First-principles data

compound & symmetry & system & method & result \\
\hline
ordered Mg$_{0.25}$Cd$_{0.75}$Se & C2/m & +1% uniaxial strain along [100] & DFT-HSE06 & unit-cell edge length a 13.35 Å; lattice parameter b 3.973 Å; c lattice constant 6.886 Å; volumetric mass density 6.257 g/cm^3; avg. NN distance r$_{NN}$ 2.795 Å; minimum first-shell distance around Cd 2.816 Å \\
WAl & I41/amd & - & DFT-r2SCAN & enthalpy of formation 0.34 eV/atom \\